Computed values

- Ge$_{4}$Mg$_{7}$Zn (P$\bar{4}$3m): GGA-PBEsol (remark: doubtful: the cell and its end members may not have kept one structure) excess enthalpy over a mechanical mixture of Fm$\bar{3}$m Mg$_{2}$Ge and Fm$\bar{3}$m Zn$_{2}$Ge 9.031 meV atom⁻¹